{"compound": "Ni at the symmetric Σ11 (113)[1-10] tilt GB in face-centered cubic Cu", "system": "substitutional solute on the Cu site, 4.72 atoms nm⁻²", "method": "r2SCAN + Landauer transport", "remark": "this method missed its lab check on pure metals' clean boundaries; the solute hardly binds there; the solute's site lies off the boundary plane; may not be converged", "solute contribution to the specific grain boundary resistance [fΩ m²]": 0.067, "resistance-area product [fΩ m²]": 0.132, "average probability of electron reflection [%]": 13.0, "Landauer–Büttiker conductance per unit area [×10¹⁵ S/m²]": 0.9865}
{"compound": "bixbyite In2O3", "space_group": "Ia-3", "system": "Al on In's site next to N on O's site, charge +1, on the In site with 6 O at 2.13 to 2.23 Å, atom: N with 1 O at 1.60 Å, 1 Al at 1.93 Å and 2 In at 2.30 Å, part of the defect", "method": "DFT-r2SCAN", "ground-state Bader charge of N [e]": -1.06}
{"compound": "C2H2(ads) → 2 CH(ads) on CoSi2(111) with Si termination", "method": "harmonic transition-state theory on optB88-vdW//rev-vdW-DF2", "remark": "the same calculation in rev-vdW-DF2 missed its lab check on barriers; the saddle has no imaginary mode on a rigid slab", "log10(k_f/s⁻¹) at 200 °C": -7.4, "log10(k_f/s⁻¹) at 300 °C": -3.8, "log10(k_f/s⁻¹) at 400 °C": -1.2, "log10 of the reverse rate coefficient in s⁻¹ per surface site at 300 °C, for unit coverages of the reacting species": 12.3, "log10 of the reaction probability per incident gas molecule at 300 °C": -0.8}
{"compound": "fluorinated silicate glass (SiOF) containing 7 at.% F (Si36F8O68 cell)", "system": "one NO molecule, at one cell's bottleneck, in a ring of 11 Si and 11 O atoms, centred 2.02 Å from the nearest atom of the undisturbed glass, closest contact O to F 2.61 Å, at the transition state", "method": "r2SCAN+rVV10", "remark": "the glass is a bond-switching model; the search can miss sites where the gas takes an electron or reacts", "net molecular charge (Bader) [e]": -0.01, "fraction of the gas-phase spin moment remaining localized on the molecule": 0.97, "guest molecule bond length [Å]": 1.164, "largest atomic displacement u_max (glass atoms only) [Å]": 0.68, "strain energy stored in the glass [eV]": 0.29}